Crystal; Space group; Case; Functional; Remark; Hole effective mass (harmonic mean over directions) [m0]
Mg2InVO6; R3, rhombohedral; -; WC; -; 1.209
ordered BaS0.2Se0.8; Immm, orthorhombic; -; r2SCAN meta-GGA; -; 0.553
Ga4Al2P3As3; Pm; +1.2% uniaxial strain along [100]; DFT-LDA; -; 0.165
BeZn4Se5; I-4, tetragonal; -; DFT (PBEsol); -; 0.271
C6H4BrNO; P2_1, monoclinic; -; DFT-LDA; doubtful: it relaxed to a cell whose proportions differ from the given one's by over 8%; 0.912
CaTiCl5; C2/c, monoclinic; -; r2SCAN meta-GGA; doubtful; 4.692
magnesium orthogermanate; C2/m, monoclinic; -; TPSS; doubtful; 3.447
r-BN; R3m; at 4.5 GPa; r2SCAN meta-GGA; doubtful; 0.904
MgBi2Te4; R-3m, rhombohedral; -; r2SCAN+rVV10; -; 0.347
α-cristobalite silicon(IV) oxide; -; -; r2SCAN meta-GGA; -; 1.867
Pb3Ge5Se2Te6; Cm, monoclinic; uniaxial strain ∥ [100]: +1%; DFT (PBEsol); doubtful: the gap is so narrow that the bands may be inverted; 0.121
Cd6S2SeTe3; P3m1, trigonal; -; SCAN; -; 0.205
In4Al3P4As3; R3m; -; DFT (PBEsol); -; 0.213
Hf4Pt4TlInSb2; I-4, tetragonal; -; OFR2; -; 0.406
Ca2NCl; R-3m; +3% shear strain between [1-100] and [11-20]; DFT (PBEsol); doubtful; 2.173
K4Ag3AuZr2S8; C2, monoclinic; uniaxial strain ∥ [001]: +0.8%; HSE06 hybrid DFT; doubtful; 0.759